First-principles data

AFQMC gives InPSTe3 (P1) a cohesive energy of 2.842 eV/atom.

AFQMC gives orthorhombic SrCaBr$_4$ (Cmmm, no. 65) a cohesive energy of 3.909 eV/atom.

AFQMC predicts that tetragonal BiInO$_2$S (P4mm, no. 99) has a cohesive energy of 4.043 eV/atom.

AFQMC gives tetragonal ZnGaAlO$_4$ (I$\bar{4}$, no. 82) a cohesive energy of 5.057 eV/atom.

AFQMC gives K2InH5 (P4/mmm) a cohesive energy of 2.086 eV/atom.

AFQMC gives BeGeN2 (I-42d) a cohesive energy of 5.090 eV/atom.

AFQMC gives CsAsH (P-1) a cohesive energy of 2.413 eV/atom.

AFQMC predicts that SrS2 (I4/mcm) has a cohesive energy of 4.224 eV/atom.